Relaxed structures from a DFT study of a vacancy of As in AlAs (F-43m)

They can include metastable forms and reference structures, such as a clean host or a free molecule. Learned potentials proposed many of the starting structures, and made any amorphous part.

A periodic cell (Al108As107, charge +1), relaxed in HSE06:
215
Lattice="0 0 17.0359 0 17.0361 0 -17.0361 0 0" pbc="T T T"
Al -11.358 0.001 0.001
Al -14.214 2.847 0.017
Al -8.517 2.838 0.001
Al -17.029 5.661 0.017
Al -11.358 5.678 0
Al -5.68 5.68 -0.001
Al -14.197 8.517 0
Al -8.518 8.519 0.001
Al -2.838 8.517 0.001
Al -11.357 11.357 0.001
Al -5.678 11.359 0
Al -0.001 11.359 0.001
Al -14.196 14.196 -0.001
Al -8.517 14.197 0
Al -2.846 14.215 0.018
Al -5.66 17.029 0.018
As -9.938 1.42 1.419
As -12.78 4.254 1.424
As -7.097 4.259 1.419
As -15.621 7.095 1.424
As -9.938 7.096 1.422
As -4.259 7.097 1.419
As -12.779 9.938 1.422
As -7.096 9.938 1.422
As -1.42 9.938 1.419
As -15.616 12.779 1.419
As -9.937 12.779 1.422
As -4.254 12.781 1.424
As -12.779 15.616 1.419
As -7.095 15.621 1.424
As -15.65 1.406 1.453
As -4.224 1.433 1.454
As -1.434 4.226 1.453
As -1.406 15.651 1.454
Al -14.187 0 2.84
Al -8.522 0.001 2.84
Al -11.353 2.839 2.839
Al -5.688 2.839 2.84
Al -14.214 5.661 2.832
Al -8.517 5.678 2.84
Al -2.839 5.689 2.84
Al -11.363 8.513 2.84
Al -5.678 8.517 2.84
Al -0.001 8.522 2.84
Al -14.198 11.359 2.84
Al -8.512 11.363 2.84
Al -2.839 11.354 2.84
Al -11.358 14.198 2.841
Al -5.661 14.215 2.832
Al 0 14.187 2.84
Al -2.793 0.046 2.887
Al -0.041 2.798 2.88
As -4.224 4.224 4.246
As -15.652 15.652 4.246
As -12.774 1.42 4.259
As -7.101 1.42 4.259
As -15.649 4.226 4.273
As -9.938 4.259 4.259
As -12.792 7.083 4.258
As -7.083 7.083 4.26
As -1.42 7.101 4.259
As -15.616 9.938 4.259
As -9.938 9.938 4.259
As -4.259 9.938 4.259
As -12.793 12.793 4.26
As -7.083 12.792 4.258
As -1.42 12.774 4.259
As -9.938 15.616 4.259
As -4.225 15.65 4.273
Al -0.049 0.048 5.631
Al -2.792 2.79 5.631
Al -11.354 0.001 5.678
Al -5.689 0 5.678
Al -14.187 2.838 5.678
Al -8.522 2.839 5.678
Al -11.358 5.678 5.677
Al -5.66 5.66 5.685
Al -0.001 5.689 5.678
Al -14.198 8.517 5.677
Al -8.512 8.512 5.677
Al -2.839 8.522 5.678
Al -11.363 11.363 5.677
Al -5.678 11.358 5.677
Al -0.001 11.354 5.678
Al -14.215 14.215 5.685
Al -8.517 14.198 5.677
Al -2.839 14.187 5.678
As -15.652 1.433 7.063
As -9.938 1.42 7.098
As -4.225 1.406 7.064
As -1.407 4.224 7.063
As -12.779 4.259 7.098
As -7.095 4.254 7.093
As -15.616 7.097 7.098
As -9.937 7.096 7.095
As -4.254 7.095 7.093
As -12.779 9.938 7.095
As -7.096 9.937 7.095
As -1.42 9.938 7.098
As -15.621 12.781 7.093
As -9.938 12.779 7.096
As -4.259 12.778 7.098
As -12.781 15.621 7.093
As -7.097 15.616 7.098
As -1.433 15.651 7.064
Al -8.517 0.001 8.517
Al -2.839 0 8.527
Al -11.358 2.838 8.517
Al -5.661 2.846 8.5
Al 0 2.839 8.527
Al -14.196 5.68 8.519
Al -8.517 5.678 8.517
Al -2.846 5.66 8.499
Al -11.357 8.519 8.517
Al -5.678 8.517 8.517
Al -0.001 8.517 8.517
Al -14.197 11.359 8.517
Al -8.519 11.357 8.517
Al -2.838 11.358 8.517
Al -17.029 14.215 8.5
Al -11.359 14.197 8.517
Al -5.68 14.195 8.519
Al -14.215 17.029 8.499
As -12.793 1.418 9.922
As -7.083 1.421 9.922
As -1.42 1.42 9.94
As -15.616 4.259 9.936
As -9.937 4.257 9.935
As -4.254 4.254 9.934
As -12.777 7.098 9.937
As -7.097 7.097 9.936
As -1.421 7.083 9.922
As -15.619 9.938 9.935
As -9.938 9.938 9.936
As -4.257 9.937 9.935
As -12.778 12.778 9.936
As -7.098 12.777 9.937
As -1.419 12.793 9.922
As -15.621 15.621 9.934
As -9.938 15.619 9.935
As -4.259 15.616 9.936
Al -11.363 0.001 11.351
Al -5.678 0.001 11.356
Al -0.001 0.001 11.361
Al -14.198 2.838 11.356
Al -8.512 2.838 11.351
Al -2.839 2.839 11.361
Al -11.357 5.678 11.357
Al -5.678 5.678 11.356
Al -0.001 5.678 11.356
Al -14.198 8.519 11.357
Al -8.518 8.518 11.357
Al -2.838 8.512 11.351
Al -11.357 11.357 11.357
Al -5.678 11.357 11.358
Al -0.001 11.363 11.351
Al -14.197 14.197 11.356
Al -8.519 14.198 11.357
Al -2.838 14.198 11.356
As -15.616 1.42 12.777
As -9.938 1.42 12.776
As -4.259 1.42 12.777
As -12.779 4.257 12.777
As -7.096 4.256 12.776
As -1.42 4.259 12.776
As -15.619 7.096 12.777
As -9.938 7.098 12.777
As -4.257 7.096 12.776
As -12.778 9.938 12.777
As -7.098 9.938 12.777
As -1.42 9.938 12.776
As -15.619 12.779 12.776
As -9.938 12.778 12.777
As -4.257 12.779 12.777
As -12.779 15.619 12.776
As -7.096 15.619 12.777
As -1.42 15.616 12.777
Al -14.198 0.001 14.197
Al -8.512 0.001 14.202
Al -2.839 0 14.192
Al -11.363 2.838 14.202
Al -5.678 2.838 14.197
Al 0 2.839 14.192
Al -14.197 5.678 14.197
Al -8.518 5.678 14.196
Al -2.838 5.678 14.197
Al -11.357 8.518 14.196
Al -5.678 8.519 14.196
Al -0.001 8.513 14.202
Al -14.198 11.357 14.196
Al -8.518 11.357 14.196
Al -2.838 11.363 14.202
Al -11.357 14.198 14.196
Al -5.678 14.197 14.197
Al -0.001 14.198 14.197
As -12.792 1.421 15.631
As -7.083 1.418 15.632
As -1.42 1.42 15.613
As -15.621 4.254 15.619
As -9.938 4.257 15.618
As -4.259 4.259 15.618
As -12.778 7.097 15.617
As -7.098 7.098 15.616
As -1.419 7.083 15.631
As -15.619 9.938 15.618
As -9.938 9.938 15.617
As -4.257 9.938 15.618
As -12.777 12.777 15.616
As -7.097 12.778 15.617
As -1.421 12.793 15.632
As -15.616 15.616 15.618
As -9.937 15.619 15.618
As -4.254 15.621 15.62
Al -0.001 0 17.026
Al -2.839 2.838 17.026

A periodic cell (Al108As107, charge +1), relaxed in HSE06:
215
Lattice="0 0 17.0359 0 17.0361 0 -17.0361 0 0" pbc="T T T"
Al -17.034 0.006 0.006
Al -11.358 0 -0.001
Al -5.679 0 0
Al -14.198 2.84 0.001
Al -8.517 2.84 -0.001
Al -2.838 2.84 0.001
Al -11.358 5.68 0.001
Al -5.673 5.68 0.006
Al -8.523 8.517 0.006
Al -2.838 8.517 0.001
Al -11.358 11.357 0.001
Al -5.679 11.356 -0.001
Al 0.002 11.356 0.001
Al -14.198 14.191 0.006
Al -8.518 14.197 0
Al -2.838 14.197 -0.001
As -15.617 1.435 1.435
As -9.937 1.42 1.419
As -4.258 1.421 1.421
As -12.777 4.259 1.421
As -7.098 4.262 1.421
As -1.415 4.264 1.423
As -15.616 7.098 1.417
As -9.953 7.1 1.435
As -4.243 7.097 1.435
As -12.782 9.933 1.423
As -7.098 9.935 1.422
As -1.42 9.938 1.421
As -15.615 12.762 1.435
As -9.939 12.776 1.421
As -4.259 12.777 1.42
As -12.779 15.616 1.421
As -7.098 15.616 1.421
As -1.417 15.617 1.422
Al -14.198 0.001 2.84
Al -8.517 0 2.84
Al -2.838 0.001 2.84
Al -11.356 2.838 2.838
Al -5.677 2.84 2.84
Al -14.197 5.679 2.829
Al -8.519 5.68 2.84
Al -5.677 8.517 2.84
Al 0.001 8.517 2.83
Al -8.519 11.357 2.84
Al -2.84 11.358 2.838
Al -11.358 14.196 2.84
Al -5.679 14.197 2.84
Al 0.002 14.196 2.84
Al -0.007 2.858 2.857
Al -2.821 5.672 2.858
Al -11.375 8.525 2.857
Al -14.189 11.339 2.857
As -12.777 1.421 4.259
As -7.098 1.422 4.261
As -1.415 1.423 4.264
As -15.603 4.293 4.293
As -9.939 4.259 4.259
As -4.255 4.264 4.264
As -12.81 7.084 4.292
As -7.098 7.098 4.259
As -1.384 7.111 4.294
As -15.63 9.903 4.293
As -9.941 9.933 4.264
As -4.257 9.938 4.259
As -12.782 12.774 4.264
As -7.098 12.775 4.261
As -1.42 12.775 4.259
As -15.616 15.617 4.259
As -9.939 15.616 4.261
As -4.257 15.617 4.261
Al -11.358 0.001 5.68
Al -5.673 0.006 5.68
Al -14.197 2.83 5.679
Al -8.519 2.84 5.68
Al -2.821 2.858 5.672
Al -16.987 5.725 5.726
Al -11.348 5.679 5.679
Al -5.683 5.679 5.679
Al -14.24 8.472 5.723
Al -8.514 8.517 5.679
Al -2.849 8.517 5.679
Al -11.375 11.339 5.671
Al -5.677 11.356 5.68
Al 0.001 11.367 5.679
Al -14.197 14.201 5.679
Al -8.524 14.191 5.68
Al -2.838 14.196 5.68
Al 0.001 17.032 5.679
As -15.616 1.417 7.098
As -9.953 1.436 7.099
As -4.243 1.435 7.097
As -12.812 4.294 7.085
As -7.098 4.259 7.098
As -1.385 4.294 7.112
As -9.935 7.098 7.098
As -4.262 7.098 7.098
As -12.811 9.904 7.112
As -7.098 9.938 7.098
As -1.386 9.904 7.085
As -15.616 12.78 7.098
As -9.953 12.762 7.097
As -4.243 12.762 7.099
As -12.777 15.617 7.098
As -7.098 15.617 7.098
As -1.42 15.617 7.098
Al -8.524 0.006 8.516
Al -2.838 0.001 8.516
Al -5.677 2.84 8.516
Al 0.001 2.83 8.518
Al -11.376 2.858 8.525
Al -14.247 5.728 8.467
Al -8.514 5.679 8.517
Al -2.849 5.679 8.517
Al -16.994 8.475 8.476
Al -11.348 8.517 8.518
Al -5.683 8.518 8.517
Al -2.822 11.34 8.525
Al -14.197 11.367 8.517
Al -8.519 11.356 8.516
Al -11.358 14.196 8.516
Al -5.673 14.191 8.516
Al 0.001 14.201 8.517
Al -14.197 17.032 8.517
As -12.782 1.423 9.933
As -7.099 1.422 9.935
As -1.42 1.421 9.938
As -15.629 4.294 9.902
As -9.941 4.264 9.933
As -4.257 4.259 9.938
As -12.813 7.111 9.902
As -7.098 7.098 9.938
As -1.386 7.084 9.905
As -15.602 9.904 9.904
As -9.939 9.938 9.938
As -4.256 9.933 9.933
As -12.777 12.775 9.938
As -7.098 12.775 9.935
As -1.415 12.774 9.933
As -15.616 15.617 9.938
As -9.94 15.617 9.935
As -4.257 15.616 9.935
Al -14.19 2.858 11.338
Al -11.376 5.672 11.338
Al -2.822 8.525 11.34
Al -0.007 11.34 11.34
Al -11.358 0.001 11.356
Al -5.679 0 11.356
Al 0.002 0.001 11.356
Al -8.519 2.84 11.356
Al -2.84 2.838 11.358
Al -5.678 5.68 11.356
Al 0.001 5.679 11.367
Al -14.197 8.517 11.367
Al -8.519 8.517 11.356
Al -11.356 11.358 11.358
Al -5.678 11.357 11.357
Al -14.198 14.196 11.356
Al -8.517 14.197 11.356
Al -2.839 14.196 11.357
As -15.615 1.436 12.761
As -9.939 1.421 12.776
As -4.259 1.42 12.777
As -12.782 4.264 12.773
As -7.099 4.262 12.775
As -1.42 4.259 12.775
As -15.616 7.098 12.779
As -9.954 7.097 12.761
As -4.244 7.1 12.762
As -12.777 9.938 12.775
As -7.098 9.935 12.775
As -1.415 9.933 12.774
As -15.617 12.762 12.762
As -9.938 12.777 12.777
As -4.258 12.776 12.776
As -12.779 15.617 12.775
As -7.098 15.616 12.776
As -1.417 15.616 12.775
Al -14.198 0.006 14.191
Al -8.518 0 14.196
Al -2.838 0 14.197
Al -11.358 2.84 14.195
Al -5.679 2.841 14.197
Al 0.002 2.84 14.195
Al -14.197 5.679 14.2
Al -8.524 5.68 14.19
Al -2.838 5.68 14.195
Al -11.358 8.517 14.195
Al -5.673 8.517 14.191
Al 0.001 8.517 14.2
Al -14.198 11.356 14.195
Al -8.517 11.356 14.197
Al -2.839 11.357 14.196
Al -11.358 14.197 14.197
Al -5.679 14.197 14.197
Al 0.002 14.191 14.191
As -12.779 1.422 15.616
As -7.098 1.421 15.616
As -1.417 1.422 15.617
As -15.616 4.259 15.616
As -9.94 4.262 15.616
As -4.257 4.262 15.616
As -12.777 7.098 15.616
As -7.098 7.098 15.616
As -1.419 7.098 15.616
As -15.616 9.938 15.616
As -9.939 9.935 15.616
As -4.257 9.935 15.616
As -12.779 12.775 15.616
As -7.098 12.776 15.616
As -1.417 12.775 15.616
As -15.616 15.617 15.616
As -9.938 15.616 15.616
As -4.258 15.617 15.616
Al 0.001 5.679 17.032
Al -14.197 8.517 17.032

A periodic cell (Al108As107, net moment 1 μB), relaxed in HSE06:
215
Lattice="0 0 17.0359 0 17.0361 0 -17.0361 0 0" pbc="T T T"
Al -17.027 0.018 0.018
Al -5.676 0 0
Al -14.205 2.847 0.012
Al -2.824 2.842 0.005
Al -17.029 5.685 0.008
Al -11.374 5.68 0.012
Al -14.203 8.511 0.008
Al -2.822 8.517 0.012
Al -17.028 11.35 0.012
Al -11.372 11.355 0.005
Al -14.206 14.179 0.018
Al -8.521 14.197 0
Al -2.83 14.198 -0.002
As -9.944 1.418 1.417
As -4.249 1.418 1.418
As -12.796 4.266 1.442
As -7.09 4.256 1.408
As -1.411 4.27 1.434
As -15.616 7.098 1.439
As -9.947 7.097 1.428
As -4.249 7.1 1.428
As -12.785 9.927 1.434
As -7.106 9.94 1.408
As -1.4 9.931 1.442
As -9.947 12.779 1.418
As -4.253 12.779 1.418
As -12.79 15.619 1.424
As -7.098 15.617 1.42
As -1.406 15.614 1.424
As -15.631 1.466 1.466
As -15.601 12.731 1.466
Al -14.205 0.012 2.846
Al -2.824 0.005 2.842
Al -11.362 2.839 2.839
Al -5.676 2.835 2.835
Al -8.508 5.677 2.828
Al -5.688 8.52 2.828
Al -8.521 11.361 2.835
Al -2.834 11.358 2.839
Al -17.028 14.184 2.847
Al -11.372 14.192 2.842
Al -5.673 14.2 2.839
Al -8.524 17.033 2.839
Al -17.029 2.922 2.921
Al -14.213 5.681 2.883
Al -2.831 5.678 2.858
Al -17.019 8.515 2.883
Al -11.365 8.519 2.857
Al -14.204 11.275 2.921
As -9.91 4.242 4.242
As -4.286 9.955 4.242
As -12.796 1.442 4.266
As -7.09 1.409 4.256
As -1.411 1.434 4.27
As -4.264 4.26 4.26
As -12.768 7.077 4.289
As -7.098 7.098 4.253
As -1.427 7.119 4.29
As -9.932 9.937 4.26
As -12.785 12.763 4.27
As -7.106 12.788 4.256
As -1.4 12.754 4.266
As -15.616 15.617 4.264
As -9.955 15.621 4.26
As -4.242 15.612 4.26
As -15.669 4.411 4.411
As -15.564 9.786 4.411
Al -17.029 0.008 5.685
Al -11.374 0.012 5.68
Al -8.508 2.828 5.677
Al -14.213 2.883 5.681
Al -2.831 2.858 5.677
Al -11.317 5.66 5.66
Al -5.685 5.68 5.679
Al -8.512 8.517 5.679
Al -2.879 8.537 5.66
Al -17.019 11.314 5.681
Al -11.365 11.339 5.677
Al -5.688 11.369 5.677
Al -14.203 14.189 5.685
Al -8.531 14.201 5.68
Al -2.822 14.185 5.68
Al -5.666 17.032 5.679
Al -0.018 5.932 5.933
Al -14.177 8.265 5.931
As -15.616 1.439 7.098
As -9.947 1.428 7.097
As -4.249 1.428 7.1
As -12.769 4.289 7.077
As -7.098 4.254 7.098
As -1.428 4.289 7.119
As -9.927 7.098 7.098
As -4.269 7.098 7.098
As -12.768 9.908 7.119
As -7.098 9.943 7.098
As -1.428 9.908 7.078
As -15.616 12.758 7.098
As -9.947 12.769 7.1
As -4.249 12.769 7.097
As -12.785 15.617 7.098
As -7.098 15.617 7.098
As -1.412 15.617 7.098
Al -14.179 5.933 8.263
Al -0.019 8.266 8.266
Al -14.203 0.008 8.511
Al -2.822 0.012 8.517
Al -5.688 2.828 8.52
Al -17.019 2.883 8.516
Al -11.365 2.858 8.519
Al -8.512 5.68 8.517
Al -2.879 5.66 8.537
Al -11.317 8.537 8.537
Al -5.685 8.517 8.517
Al -14.213 11.314 8.515
Al -2.831 11.339 8.519
Al -8.508 11.369 8.52
Al -17.029 14.189 8.511
Al -11.374 14.185 8.517
Al -5.666 14.201 8.517
Al -8.531 17.032 8.517
As -15.564 4.411 9.785
As -15.669 9.786 9.786
As -12.785 1.434 9.927
As -7.107 1.409 9.94
As -1.4 1.442 9.931
As -9.932 4.26 9.936
As -12.769 7.119 9.907
As -7.098 7.098 9.943
As -1.428 7.077 9.908
As -4.264 9.937 9.937
As -12.796 12.754 9.931
As -7.09 12.788 9.94
As -1.411 12.763 9.927
As -15.616 15.617 9.933
As -9.955 15.612 9.936
As -4.242 15.621 9.936
As -4.286 4.242 9.954
As -9.91 9.955 9.954
Al -14.204 2.922 11.275
Al -17.019 5.681 11.314
Al -11.365 5.678 11.338
Al -14.213 8.516 11.314
Al -2.832 8.519 11.339
Al -17.029 11.276 11.275
Al -14.205 14.184 11.35
Al -17.028 0.013 11.35
Al -11.372 0.005 11.354
Al -8.521 2.835 11.361
Al -2.834 2.839 11.358
Al -5.688 5.677 11.369
Al -8.508 8.52 11.369
Al -11.362 11.358 11.357
Al -5.676 11.362 11.361
Al -8.524 14.2 11.357
Al -2.824 14.192 11.355
Al -5.673 17.033 11.357
As -15.602 1.466 12.73
As -15.631 12.731 12.73
As -9.947 1.418 12.778
As -4.253 1.418 12.779
As -12.785 4.27 12.763
As -7.107 4.256 12.788
As -1.4 4.266 12.754
As -15.616 7.098 12.758
As -9.948 7.1 12.769
As -4.249 7.097 12.769
As -12.796 9.931 12.754
As -7.09 9.941 12.788
As -1.411 9.927 12.763
As -9.944 12.779 12.779
As -4.249 12.779 12.778
As -12.79 15.614 12.772
As -7.098 15.616 12.777
As -1.406 15.619 12.772
Al -14.206 0.018 14.179
Al -8.521 0 14.196
Al -2.83 -0.002 14.198
Al -17.028 2.847 14.184
Al -11.372 2.842 14.191
Al -5.673 2.839 14.2
Al -14.203 5.685 14.189
Al -8.531 5.68 14.2
Al -2.822 5.68 14.185
Al -17.029 8.512 14.189
Al -11.374 8.517 14.185
Al -5.666 8.517 14.201
Al -14.205 11.35 14.184
Al -8.524 11.358 14.2
Al -2.824 11.355 14.192
Al -17.027 14.179 14.179
Al -11.367 14.198 14.198
Al -5.676 14.197 14.196
As -12.79 1.424 15.619
As -7.098 1.42 15.616
As -1.406 1.424 15.614
As -15.616 4.264 15.616
As -9.955 4.261 15.621
As -4.242 4.261 15.612
As -12.784 7.098 15.616
As -7.098 7.098 15.616
As -1.412 7.098 15.616
As -15.616 9.933 15.616
As -9.955 9.936 15.612
As -4.242 9.936 15.621
As -12.79 12.773 15.613
As -7.098 12.777 15.616
As -1.406 12.773 15.619
As -15.616 15.617 15.616
As -9.942 15.617 15.616
As -4.254 15.617 15.616
Al -11.367 -0.002 17.034
Al -8.523 2.839 17.032
Al -5.666 5.68 17.032
Al -8.531 8.517 17.032
Al -5.673 11.358 17.032
